KCuS2 (Cmcm), element: Cu by harmonic phonons in HSE06 (as a correction to r²SCAN's) -> one-dimensional root-mean-square displacement of copper at 0 K (HSE06) 0.0497 Å, one-dimensional root-mean-square displacement of copper at 298 K (HSE06) 0.145 Å